First-principles data

amorphous SiO2 with 4.1 OH per nm², carrying the product of O-H* + Mo(NtBu)2(NMe2)2 → O-Mo(NtBu)2(NMe2)* + HNMe2, H2 adsorbed, 1.45 nm² cell
functional: transition-state theory on rev-vdW-DF2//r2SCAN+rVV10
remark: not checked against measurements; one patch of a glass that a learned potential made; the slab has a lower form
log10 k_des (k_des in s⁻¹) for desorption of the intact molecule at 150 °C: 12.8
log10 k_des (k_des in s⁻¹) for desorption of the intact molecule at 250 °C: 12.7
log10 k_des (k_des in s⁻¹) for desorption of the intact molecule at 350 °C: 12.7
log10 k_des (k_des in s⁻¹) for desorption of the intact molecule at 450 °C: 12.6